Calculated properties

| compound | space group | method | remark | result |
|---|---|---|---|---|
| hexagonal molybdenum ditelluride (0001) contacted by anti-ThCr2Si2-type La2BiO2 (101) | - | r2SCAN+rVV10 with HSE06 band edges | this method failed a lab check: a barrier's change between two metals on one substrate | barrier height Φ_Bn 0.244 eV; barrier height Φ_Bp 0.964 eV |
| PdZr gate on silica | - | r2SCAN with HSE06 band edges | a learned potential made the glass; doubtful | barrier height Φ_Bp 5.41 eV |
| hexagonal molybdenum ditelluride (0001)/rhombohedral GST124 (0001) | - | r2SCAN+rVV10 with HSE06 band edges | - | valence band offset (MoTe2 relative to GeSb2Te4) -0.660 eV; conduction band offset (MoTe2 relative to GeSb2Te4) 0.321 eV |
| NiAs-type TiSb | P63/mmc | DFT (r2SCAN) | - | ε_misfit on 4H-SiC(0001) (best match with symmetry retained) 12.2 %; smallest commensurate supercell area on 4H-SiC(0001) with strain ≤ 2% 57 Å²; misfit strain for the best simple symmetry-preserving match to 4H-SiC(0001) 24.0 %; ε_misfit on 4H-SiC(0001) (best simple lattice match) 14.2 % |
| orthorhombic BaB2Se6 (001)/cubic magnesium stannide (110) | - | r2SCAN+rVV10 with HSE06 band edges | - | valence band offset (BaB2Se6 relative to Mg2Sn) -1.22 eV; conduction band offset (BaB2Se6 relative to Mg2Sn) 1.33 eV |
| monoclinic alumina (100) on top of tetragonal bismuth oxybromide (001) | - | r2SCAN+rVV10 | - | work of interfacial separation 0.292 J/m^2; shortest interatomic distance across the interface 3.15 Å; interface dipole (ID) 0.208 eV |
| cubic zinc sulfide (110) on top of cubic cesium hexachlorostannate (110) | - | r2SCAN+rVV10 | - | work of interfacial separation 0.314 J/m^2; shortest interatomic distance across the interface 2.56 Å; interface dipole (ID) 0.968 eV |
| body-centered tetragonal indium (110) on top of C15 YPt2 (100) | - | r2SCAN+rVV10 | - | work of interfacial separation 2.65 J/m^2; shortest interatomic distance across the interface 2.64 Å; contact potential difference Φ(In) − Φ(YPt2) 0.110 eV |
| cubic barium telluride (100) on top of zircon-type calcium chromate (101) | - | r2SCAN+rVV10 | - | work of interfacial separation 0.515 J/m^2; shortest interatomic distance across the interface 2.83 Å; interface dipole (ID) 0.978 eV |
| amorphous SiO2–HfO2 dielectric stack incorporating a layer of Yb–P–O with cation fractions of 75% Yb and 25% P | - | DFT (r2SCAN) | a learned potential made the glass | Δt (thickness added to the stack) 2.77 Å; formation energy E_f per cation (crystalline oxide reference) -0.189 eV |
| orthorhombic AuSn4 (010) on top of tetragonal yttrium disilicide (001) | - | r2SCAN+rVV10 | - | work of interfacial separation 1.29 J/m^2; shortest interatomic distance across the interface 2.45 Å; contact potential difference Φ(AuSn4) − Φ(YSi2) -0.442 eV |
| Im-3m Mo(110) on R-3m Tl2O(0001) | - | r2SCAN+rVV10 | this method failed a lab check: work of separation | work of interfacial separation 1.47 J/m^2 |
| P-3m1 Ag2F(01-11) on I-4 ZnIn2Te4(100) | - | r2SCAN+rVV10 with HSE06 band edges | this method failed a lab check: a barrier's change between two metals on one substrate | barrier height Φ_Bn 1.26 eV; barrier height Φ_Bp 0.187 eV |
| nickel manganese telluride Ni3MnTe4 | P-3m1, no. 164 | DFT (r2SCAN) | - | largest atomic magnetic moment 4.21 Bohr magnetons; μ_0M_s 0.23 T; absolute DOS spin polarization at E_F 69 %; energy gain of the FM state over the most stable alternative spin configuration 35 meV per magnetic atom |
| hexagonal titanium (10-11) on top of orthorhombic silicon disulfide (010) | - | r2SCAN+rVV10 | - | shortest interatomic distance across the interface 2.28 Å; interface dipole (ID) -0.700 eV |
| P-3c1 Mg4Ta2O9(0001) on P63mc MgTe(10-10) | - | r2SCAN+rVV10 with HSE06 band edges | - | valence band offset (Mg4Ta2O9 relative to MgTe) -3.28 eV; conduction band offset (Mg4Ta2O9 relative to MgTe) -0.504 eV |
| indium aluminum nitride InAl2N3 | Cmc2_1, no. 36 | an estimate of the branch point (r2SCAN+rVV10) | - | charge neutrality level (CNL) measured from the top of the valence band 2.35 eV |
| fcc copper (110) on top of orthorhombic Ge2ON2 (110) | - | r2SCAN+rVV10 | this method failed a lab check: work of separation | work of interfacial separation 1.93 J/m^2 |
| PtSSe/Mo0.5W0.5S2 heterobilayer | - | r2SCAN+rVV10 | - | adhesion energy 16.1 meV/Å^2; interfacial distance 3.44 Å; interfacial dipole shift -0.0373 eV |
| monoclinic zirconium triselenide (001) on top of cubic silicon (110), lattice match 2 | - | r2SCAN+rVV10 | - | work of interfacial separation 1.29 J/m^2; shortest interatomic distance across the interface 2.23 Å; interface dipole (ID) -0.155 eV |
| orthorhombic iron diphosphide (101)/cubic germanium (100) | - | r2SCAN+rVV10 with HSE06 band edges | - | valence band offset (FeP2 relative to Ge) -1.16 eV; conduction band offset (FeP2 relative to Ge) -0.219 eV |
| cobalt (0001) coating on potassium chloride (001) | - | r2SCAN+rVV10 with HSE06 band edges | - | barrier height Φ_Bn 2.82 eV |
| R-3c LaAlO3(01-12) on P4/nmm BiOF(001) | - | r2SCAN+rVV10 | - | shortest interatomic distance across the interface 2.37 Å |
| cubic Pd16S7 (110) on top of fcc copper (110) | - | r2SCAN+rVV10 | - | work of interfacial separation 3.17 J/m^2; shortest interatomic distance across the interface 2.20 Å; contact potential difference Φ(Pd16S7) − Φ(Cu) 0.370 eV |